Computed values

Task: estimate the r2SCAN+D3(BJ) result for Ca2Al2Se5 in P-3m1.
Answer: compression modulus 37 GPa

Q: What does r2SCAN+D3(BJ) give for trigonal ordered Ga₀.₈₇₅Al₀.₁₂₅S in No. 156?
A: The compression modulus is 36 GPa.

Task: estimate the GGA-PBEsol result for β-RbCuC₂.
Answer: compression modulus 34 GPa

Q: What does MACE-MPA-0 (machine-learned potential) give for tetragonal TaAsTe in No. 129?
A: The compression modulus is 37 GPa.

Task: estimate the GGA-PBEsol result for tetragonal Nb₅Pt₂ in No. 139.
Answer: compression modulus 209 GPa

Q: What does rev-vdW-DF2 give for monoclinic LiPS in No. 11?
A: The compression modulus is 36 GPa.

Q: What does BEEF-vdW give for cubic Pd₃Al in No. 221?
A: The compression modulus is 150 GPa.

Q: What does r²SCAN give for trigonal B₆PBi₃Sb₂ in No. 156?
A: The compression modulus is 96 GPa.

Q: What does PET-OMat-S (machine-learned potential) give for orthorhombic Nb₂FeIr₃ in No. 65?
A: The compression modulus is 248 GPa.

Task: estimate the SevenNet-l3i5+D3(BJ) (machine-learned potential) result for monoclinic CsGaSe₂ in No. 15.
Answer: compression modulus 14 GPa

Q: What does SevenNet-0 (machine-learned potential) give for tetragonal La₂MnPd₃P₄ in No. 115 (remark: not the ground state)?
A: The compression modulus is 88 GPa.

Q: What does r²SCAN give for hexagonal HfAuGa in No. 189?
A: The compression modulus is 141 GPa.

Task: estimate the GGA-PBEsol result for tetragonal Mn₂Fe₅Ga in No. 139.
Answer: compression modulus 193 GPa

Q: What does r²SCAN give for gamma-MoC in No. 187?
A: The compression modulus is 363 GPa.

Q: What does PET-OMAD-S (machine-learned potential) give for monoclinic GaAlBP₃ in No. 8?
A: The compression modulus is 100 GPa.

Task: estimate the GGA-PBEsol result for tetragonal Al₄CN₂Se in No. 121.
Answer: compression modulus 143 GPa